RPBE//rev-vdW-DF2 run on dissociation of adsorbed AlH(CH3)2 into adsorbed Al(CH3)2 and H on Al/Sc-terminated Al3Sc(111) with 8.6 preadsorbed Cl atoms per nm², periodic surface cell of 1.16 square nanometres (remark: the saddle has no imaginary mode on a rigid slab; the layer rearranges into a higher form than its reference, and a lower one may exist; it binds differently on the clean surface; the top lies below the separated reactants or products) finished: coverage-induced shift of the transition-state energy from its clean-surface value, both relative to the gas phase = 0.67 eV
PBE0-D3(BJ)//ωB97X-D3(BJ) run on the gas-phase abstraction Cu(dmap)2 + H → Cu(CH3N(CH3)CH2CH(CH2)O)(dmap) + H2, dmap: 1-dimethylamino-2-propoxide (remark: the same calculation in ωB97M-V missed its lab check on transition metals' reaction enthalpies; a species has a lower, rearranged form) finished: ΔH_rxn at 298 K = -13.2 kJ mol⁻¹